Simulation summary

HSE06 gives Al₆Sr₄O₁₂Se (I4̄3m) a theoretical E_g^dir of 4.13 eV, a ρ of 3.22 g/cm³ and a decomposition energy (negative if stable) of -12 meV per atom.
r2SCAN gives kravtsovite (Ag₂PdS) a volume per atom of 17.4 Å^3/atom.
r2SCAN gives defect chalcopyrite Ga₂CdS₄ (I4̄) a net magnetic moment μ of 0.00 μB/atom.
r²SCAN+rVV10 gives W₂ThSi₂C (P4/mmm) an incompressibility of 217 GPa.
r2SCAN predicts that the Cu₂Tb₃Ge₄(401̄) surface (C2/m) has an electron work function of 3.85 eV.
r²SCAN+rVV10 gives InPtSr (Pnma) a shear modulus μ of 29 GPa and a Young's modulus of 78 GPa.
r2SCAN gives Sc₄Mg₃O₉ (R3) a formation enthalpy of -3.35 eV per atom.
r2SCAN predicts that Ga₃ScS₆ (R3) has a volume per atom of 19.0 Å^3/atom.
the study of a defect in DD-RSH-CAM (with r²SCAN+rVV10's lattice and size correction) predicts that H in an interstitial position in alacranite (As₈S₉) has a defect acceptor level above the VBM (DD-RSH-CAM) of 1.84 eV, a DD-RSH-CAM depth of the defect's deepest level from the nearer band edge of 1.10 eV, an E_C − E_D of interstitial hydrogen (DD-RSH-CAM) of 1.10 eV and a DD-RSH-CAM defect formation energy of the +1 hydrogen interstitial at the valence band edge (relative to gaseous H₂) of -0.07 eV.
r2SCAN predicts that the PrPO₄(310) surface (I4₁/amd) has a γ_surf of 0.86 J/m^2.
r²SCAN+U+rVV10 predicts that CrMo7Br16Cl8 (Cm) has a largest atom-resolved magnetic moment of 2.75 μB, a net magnetization of 0.00 T and an energy by which FM order is favored over the best competing order of -116 meV per magnetic atom.
HSE06 gives C40 CrSi2 (P6222) a theoretical E_g of 1.38 eV. When it is measured, the band gap is 0.35 eV (C40, single crystal).
r2SCAN gives MnNi3Ge2 (P21/m) (elements: metals) an energy cost of the most favourable interchange of two atoms of different species of 0.42 eV.
PBEsol gives Ta3AsTe3 (P63/m) a shear modulus μ of 56 GPa and a Young's modulus of 138 GPa.
PBEsol predicts that the CoEr₆Te₂(010) surface (Amm2) (spin polarization neglected) has a γ_surf of 0.81 J/m^2.
r2SCAN gives SnSrO₃ (P6₃/mmc) a ρ of 5.47 g/cm³, a decomposition energy (negative if stable) of 186 meV per atom and an atomization energy per atom of 5.01 eV per atom. Experimentally, SnSrO3 (perovskite, Pnma) has a density of 6.434 g/cm³ (from unit-cell volume).